Computed values

r2SCAN gives a carbon atom occupying a phosphorus lattice site adjacent to the hydrogen interstitial in zinc blende indium phosphide (most stable geometry for each charge state) a lowest principal value of the force dipole tensor at defect charge q = 0 (positive when it dilates the crystal) of -4.7 eV, a median of the three elastic dipole tensor eigenvalues for the defect with charge 0 (positive when the crystal tends to expand) of -4.7 eV and a maximum eigenvalue of the elastic dipole tensor Pij for q = 0 (positive = expansive) of -0.2 eV.

r²SCAN on HSE06 geometries predicts that a nitrogen-on-boron antisite defect adjacent to the hydrogen interstitial in hexagonal boron nitride (at the measured lattice, charge 0, spin 1/2, about Cs symmetry, nucleus: N with 2 N at 1.40 Å, part of the defect and with the most spin) (remark: in a test radical the isotropic part was over 25% off the all-electron value) has an isotropic ¹⁴N hfcc of 61.1 MHz and a ¹⁴N dipolar HFCC A_dip (A∥ = A_iso + 2A_dip) of 40.7 MHz.

HISS gives a near-interface Ga dangling bond backed by three N, SiO2 on the polar faces of Al0.25Ga0.75N (0.6 Å into the Al0.25Ga0.75N from interface 1, the metal face, (0001), of Al0.25Ga0.75N against SiO2, total charge 0, reaction: among the atoms of Ga• + HF, a step that breaks F-H and forms Al-F and O-H) (remark: one path at one site in one model; a more direct path may be much lower; an end point may not be fully relaxed; more than one step, with one saddle converged; no saddle lies above both ends; not checked against measurements) an apparent activation energy relative to the separated neutral dangling bond and gas-phase HF of -0.49 eV.

PBEsol on r²SCAN geometries predicts that an excess Co atom in non-crystalline ZrSiO4 (charge state -1, EF at midgap, averaged over the lowest-energy site of each cell) (remark: not checked against measurements; a learned potential made the glass; this method may prefer other sites) has a solution energy with bulk cobalt as the reference state of 3.88 eV and a solution energy relative to an isolated Co atom of -1.94 eV.

r2SCAN predicts that diffusion of the pair of substitutional S and a vacancy on Ni sites along the Σ5 (210)[001] symmetric tilt grain boundary in CsCl-type NiAl (remark: not checked against measurements; a path might leave an antisite behind; may depend on the cell's width; a lower path may exist) has a migration barrier Em, [001] direction of 1.34 eV, a lowest activation energy for migration along the boundary minus that in the bulk of -1.54 eV and a migration barrier in the easiest direction minus the bulk's, plus the segregation energy of -3.32 eV.

DD-r²SCAN gives a fluorine atom occupying an oxygen lattice site adjacent to a zirconium atom occupying a lanthanum lattice site in A-type lanthanum oxide (most stable geometry for each charge state) (remark: not checked against measurements) a relaxation volume in charge state +2 with the Fermi level at the valence band maximum of -3.1 Å³, a charge-state +2 relaxation volume, Fermi level pinned to the conduction band edge of -2.2 Å³, a gradient of formation energy against tensile biaxial strain, (001) plane, charge +2, p-type limit (EF at VBM) of 107 meV/%, a strain derivative of the defect formation energy for uniaxial stress along [100] (tensile strain positive), charge state +2, EF at the VBM, minimum over defect orientations of -15 meV/% and a max. dE_f/dε over orientations (uniaxial stress ∥ [100], tensile ε > 0, q = +2, EF = E_VBM) of 41 meV/%.

rev-vdW-DF2 on r²SCAN+rVV10 geometries gives Re adatom on freestanding h-BN (monolayer) with a four-atom pore, made by removing one N and its three neighbours, with each of the 6 rim atoms capped by a single H (remark: the same calculation in r2SCAN+rVV10 missed its lab check) a transition-state energy relative to the isolated atom, for passage through the sheet of 0.93 eV and a ΔETS for passing through the sheet (ref. adatom on pristine sheet) of 1.12 eV.

r2SCAN gives La on Zr's site next to interstitial H in HfZrO4 in Pc (polar orthorhombic phase, Hf and Zr in alternate (001) planes, charge -2, C1 symmetry, local vibrational mode: the 3rd highest of 3) a harmonic frequency ω of 1127 cm⁻¹, a vibrational wavenumber in the harmonic approximation using a cell with 96 sites and a single k point of 1128 cm⁻¹, a wavenumber ν̃ in the harmonic approximation for ²H on the defect's H site of 837 cm⁻¹ and a harmonic LVM frequency with one ¹⁶O located 2.21 Å from the defect H replaced by ¹⁸O of 1125 cm⁻¹.

ωB97M-V/SMD//B3LYP-D4 predicts that the first transition state in the aqueous cleavage of the Si-O bond of SiF3-OTi(OH)3 (a cluster model of a silicate of Ti) by HF (3 further explicit waters, etchant at 1 mol/L, associative path; at this point: Si-F forms) has a WBI of the Si–O bond to the leaving group of 0.85, an IAO partial charge of the central Si of 2.08 e, an IAO atomic charge on the departing O atom of -0.92 e and a Wiberg bond index of the forming Si–F bond of 0.10.

r²SCAN+rVV10 predicts that a lone Ni adatom at a step of Rh(100) whose edge runs along a close-packed row (remark: the program warned about an electronic state; the slab's magnetism may be an artefact) has an energy change for attachment to the step from the lower terrace, relative to the terrace site of -0.389 eV.

HISS predicts that a near-interface V_Ge for HfO2/SiO2 on Si0.5Ge0.5(001) with the in-plane lattice constant of Si (1.7 Å deep in Si0.5Ge0.5, measured from interface 1 (upper (001) face of Si0.5Ge0.5 against SiO2), 4 Si neighbours) (remark: one site in one model; one charge is only metastable; a nearby site is lower; a lower state of another sort isn't counted; includes a wider rearrangement of the stack; not converged with the cell's size; the same calculation in HSE06 missed its lab check) has an energy of the -1/-2 transition level relative to the valence-band edge of Si0.5Ge0.5 of 1.00 eV.

PBEsol predicts that a single Pd adatom on Ru(10-10) has a shortest distance to an Ru atom at the transition state of the lowest-barrier hop of 2.40 Å, a vertical distance above the clean surface's outermost atom at the saddle of the minimum-barrier hop of 1.60 Å, a net Bader charge at the saddle point of the lowest-energy hopping path of -0.17 e and an adatom local spin magnetic moment, magnitude, by Hirshfeld analysis at the saddle of the minimum-barrier hop of 0.00 μ_B.

transition-state theory on r²SCAN-D4//PBE0-D3(BJ) gives the gas-phase reaction GaMe2(iPr) → GaHMe2 + propene (remark: not checked against measurements) a log10 of the HPL rate constant k∞ in s⁻¹ at 200 °C of -1.9, a log10 of the HPL rate constant k∞ in s⁻¹ at 300 °C of 0.7 and a log10 of the HPL rate constant k∞ in s⁻¹ at 400 °C of 2.6.

r²SCAN+rVV10//rev-vdW-DF2 gives OH on Mo(321) with preadsorbed ethylbenzene (1.2 molecules/nm²) (1.67 nm² cell, PhEt: ethylbenzene) (remark: the same calculation in rev-vdW-DF2 missed its lab check on clean surfaces) a formation energy w.r.t. H2O(g) + H2(g) of -1.95 eV.

r2SCAN predicts that wurtzite AlN co-doped with Ca (8.33% of cation sites) and Ti (8.33% of cation sites) ((0001) thin film, in-plane biaxial strain 0%, one Al40Ca4Ti4N48 quasirandom supercell, homogeneous ferroelectric switching along the path through the planar h-BN-like configuration) (remark: the same calculation in r2SCAN+rVV10 missed its lab check; real films switch at far lower fields) has an intrinsic switching field from the maximum slope of the energy path, forward of 32.9 MV/cm and an intrinsic coercive field for backward switching, from the steepest slope of the energy path of 31.7 MV/cm.

r2SCAN predicts that an excess Ca atom in non-crystalline Ga2O3 (in the +2 charge state, mean over the most stable site of each cell) (remark: a learned potential made the glass) has an electrons lost by Ca according to Bader charge analysis of 1.63 e and a total magnetization of 0.0 μ_B.

rev-vdW-DF2 predicts that N(CH3)2 adsorbed on Al/Rh-terminated RhAl(110) precovered with 15.8 Al per nm² (1.01 nm² cell) (remark: the surface itself rearranges) has a smallest bond length between N of the adsorbate and Al of the surface of 2.00 Å, an intramolecular C–H bond length of the adsorbed species of 1.10 Å and an intramolecular C–N bond length of the adsorbed species of 1.48 Å.

r2SCAN gives a calcium atom occupying a zirconium lattice site adjacent to a silicon atom occupying a zirconium lattice site in monoclinic zirconia in P2_1/c (charge -2, atom: Ca with 7 O at 2.20 to 2.43 Å, part of the defect) a net Bader charge on Ca in the ground state of 1.58 e.

r²SCAN + T-matrix and Boltzmann transport predicts that Fe on Sn's site in rutile SnO2 in P42/mnm (charge -1, 5 unpaired electrons, no free-carrier scattering, 1e20 defects/cm³) (remark: this method missed its lab check on dopants that give free carriers; the defect's scattering is probably a little low; leaves out scattering by the defect's spin or reorientation) has a mean phonon scattering rate at 1.5 THz due solely to defect-induced IFC changes of 0.15 ns⁻¹, a mean phonon scattering rate at 2 THz due solely to defect-induced IFC changes of 0.58 ns⁻¹, a mean phonon scattering rate at 3 THz due solely to defect-induced IFC changes of 18 ns⁻¹, a mean phonon scattering rate at 4 THz due solely to defect-induced IFC changes of 36 ns⁻¹, a mean phonon scattering rate at 6 THz due solely to defect-induced IFC changes of 28 ns⁻¹ and a mean phonon scattering rate at 8 THz due solely to defect-induced IFC changes of 41 ns⁻¹.

HSE06 gives HfO2/GaN(0001) interface with a nearby oxygen vacancy (GaN(0001)/a-HfO2, Ga face, interface 1, 3.7 Å into a-HfO2, site coordinated by 3 Hf, Fermi energy at the GaN valence-band edge, vs. O2 molecules) (remark: one site in one model; not checked against measurements) a formation energy of the defect with charge q = 0 of 6.21 eV.

ωB97X-D3(BJ) predicts that the gas-phase protolysis HfCl3F + HCl → HfCl4 + HF has a ΔS of reaction at 1 bar and 298 K of -15.2 J/(mol K) and a zero-point vibrational energy contribution to the heat of reaction of 4.5 kJ mol⁻¹.

r2SCAN gives W_In near the a-HfO2/a-In3GaZn2O8 interface (0.7 Å into the amorphous In3GaZn2O8 from interface 2, at a site bonded to 6 O, Fermi level at the VBM of amorphous In3GaZn2O8, against bcc W and tetragonal In) (remark: one site in one model; not checked against measurements) a formation energy of the defect with charge q = +1 of -1.81 eV.

r²SCAN+rVV10 gives cubic rocksalt (B1) ZnO doped with hafnium on 4.17% of the cation sites, charge-balanced by vacancies on 4.17% of the cation sites (0 GPa, Zn44Hf2O48 quasirandom supercell, single configuration) (remark: not checked against measurements) a unit-cell dimension a of 4.262 Å.

HSE06 on r²SCAN geometries gives the recoil ejection of GeCl from the surface of Ge(111):Cl (1 Cl on each outermost Ge) (entire GeCl fragment knocked perpendicularly away from the surface, initially held by 3 Ge–Ge bonds with its Ge atom 2.16 Å lower than the highest atom, lateral cell area 1.25 nm², 0 K) (remark: the same calculation in r2SCAN missed its lab check on differences between elements' cohesive energies) a frozen-geometry removal energy E_rem of neutral GeCl of 4.82 eV.